When Y on Si's site in 4H-SiC (P63mc) (4H polytype, charge 0, spin 1/2, on the quasi-cubic site of Si, about Cs symmetry, nucleus: C with 3 Si at 1.81 to 1.83 Å and 1 Y at 2.20 Å, 3.77 Å from the atom with the most spin, mean of 2 alike) is calculated with hybrid DFT (HSE06), the principal ¹³C hyperfine value (smallest in size) is -0.75 MHz, the principal ¹³C hyperfine value (middle in size) is -1.46 MHz, the principal ¹³C hyperfine value (largest in size) is 10.6 MHz and the core-polarization part of the isotropic ¹³C hyperfine coupling is -4.47 MHz.